{"compound": "TaNbTe4", "space_group": "P-6m2", "method": "optB88-vdW", "density of states within about 0.2 eV of the Fermi energy [states/eV per atom]": 0.977}
{"compound": "Sc2TaNbAg4", "space_group": "Pmm2", "method": "DFT (LDA)", "mean atomic volume [Å³/atom]": 17.0}